Within LAK on r2SCAN geometries, interstitial H (charge 0; as H on metal; nearest metals Zn at 1.8 Å, Zn at 2.0 Å, In at 2.3 Å, Ga at 2.7 Å and Ga at 3.1 Å) in amorphous InGaZnO4 (cooled at 270 K/ps) (remark: not checked against measurements; a learned potential made the glass; this form is never the stable one in HSE06) is found to have an overall ESR hyperfine broadening from In, Ga and H nuclei (standard deviation σ) of 18.0 mT, a standard deviation of the full EPR spectrum due to In, Ga and H hyperfine splittings excluding the largest-contributing nucleus of 12.5 mT and a participation ratio P of the spin distribution (~170-atom cell, whole cell = 1) of 0.043.